At the DD-r2SCAN level, a nearest-neighbor N_O–V_O pair in monoclinic HfO₂ (space group P2₁/c, #14) (O sites with 4 Hf ligands, mean bond length 2.20 Å, and 4 Hf ligands, mean bond length 2.20 Å, net spin moment 1 μB when the charge is 0 and 0 μB when it is -1, metastable geometry at charge 0) shows a mass-weighted atomic displacement between the relaxed 0 and -1 charge states of 2.80 amu^½ Å and a maximum ionic displacement between the 0 and -1 charge states of 0.10 Å.

According to r2SCAN+rVV10, an O atom (in C3H11AlNO3; bonded to H and O; accepting an H bond from O) of the adsorbed product of the step O-AlH2(NMe3)* + O3 → O-AlH(NMe3)(OOOH)* (earlier: AlH3(NMe3) binds at O-H and loses H as H2) on α-cristobalite SiO₂(101) surface with 4.9 single silanol groups per nm² (areal coverage of 0.61 per square nanometer) (remark: the product may have lower forms) has a r(O-H) of 0.97 Å, a d(O–O) of 1.44 Å, a H···A hydrogen-bond length (accepted from O) of 1.92 Å and a vertical distance above the highest heavy atom of the adsorbate-free surface of 2.2 Å.